Ti2Nb4Cd4Al2C3(0001) (space group P-3m1)
functional: r2SCAN meta-GGA
remark: on (0001), nearest to Cd
H2 dissociation barrier starting from the gas-phase molecule at the r2SCAN level: 1.52 eV
r²SCAN transition state energy for dissociative chemisorption of H2: 1.52 eV